Calculated properties

[transition-state theory on optB88-vdW//r²SCAN+rVV10] monoclinic HfO2(-111) hydroxylated to 2.3 OH/nm² at terminal sites and 2.3 OH/nm² at bridging sites, reaction O-H* + RuCp2 → O-Ru(C5H5)* + CpH (RuCp2 = bis(cyclopentadienyl)ruthenium), 1.31 nm² cell, gas at 10 Pa (remark: r2SCAN+rVV10 missed its lab check on sticking probabilities; an upper limit; the reference surface relaxed to a lower form): base-10 logarithm of the per-site net rate in s⁻¹ at 150 °C, assuming no competing reactions = -11.5, base-10 logarithm of the per-site net rate in s⁻¹ at 250 °C, assuming no competing reactions = -9.4, base-10 logarithm of the per-site net rate in s⁻¹ at 350 °C, assuming no competing reactions = -7.9, base-10 logarithm of the per-site net rate in s⁻¹ at 450 °C, assuming no competing reactions = -6.8
[transition-state theory on r²SCAN+rVV10] W(110) (clean surface), reaction C5H14NSi* + H2 → SiMe3(NMe2) + H* at a full inhibitor layer of (dimethylamino)trimethylsilane (bound by SiMe3(NMe2) → SiC5H14N* + ½ H2; 2.0 per nm²), 1.48 nm² cell, gas at 10 Pa (remark: this method missed its lab check on layers' densities and losses): −k_B d ln k_des/d(1/T) of the gaseous product at 250 °C = 1.01 eV, log10 of the attempt frequency for desorption of the volatile product in s⁻¹ at 250 °C = 18.9, decadic logarithm of the rate constant for release of the gaseous product from the surface in s⁻¹ at 250 °C = 9.1
[r²SCAN+rVV10] Cu(111) (clean surface), reaction Ru(C6H6)(chd) → C12H13Ru* + H* (by C-H scission; Ru(C6H6)(chd) = (benzene)(1,3-cyclohexadiene)ruthenium) at a full inhibitor layer of aniline (bound by aniline → C6H6N* + ½ H2; 5.4 per nm²), less one molecule per cell,, 1.48 nm² cell (remark: an unconfirmed saddle): transition-state C–H distance (reacting atoms) = 1.94 Å, transition-state H–Cu distance (reacting atoms) = 1.54 Å, transition-state C–Cu distance (reacting atoms) = 1.89 Å
[transition-state theory on rev-vdW-DF2//r²SCAN+rVV10] Ru(0001) (clean surface), bis(ethylcyclopentadienyl)ruthenium adsorbed on a full inhibitor layer of butylsilane (bound by SiH3(nBu) → SiC4H10* + H2; 6.3 per nm²), 1.57 nm² cell (remark: not checked against measurements; the reference layer relaxed to a lower form; with estimated vibrations): log10(k_des/s⁻¹) for molecular desorption at 150 °C = 12.2